Calculated properties

Formula; System; Method; Remark; Core-level Hf 4f7/2 binding-energy shift (relative to the substrate's own line) [eV]
bare (-111) surface of monoclinic HfO2; "Hf atom (in Cl3Hf; bonded to 3 Cl, and to 2 O of the surface) of the adsorbed product of the step HfCl4 → HfCl3* + Cl*, coverage 0.76 × 10¹⁴ cm⁻²"; PBEsol ΔSCF on r²SCAN+rVV10 geometries; "its lab check passed, but had no case like this; the product may have lower forms; less sure for a transition metal in a compound"; 0.61